1T-GeS2 (P-3m1) by derived from AMSET without the carriers' screening of phonons (r²SCAN's bands fitted to HSE06's, with spin-orbit coupling), and from the phonons' Boltzmann equation (r²SCAN+rVV10) → dimensionless figure of merit at 900 K, optimised over electron concentration, with the phonon thermal conductivity scaled from 300 K 0.627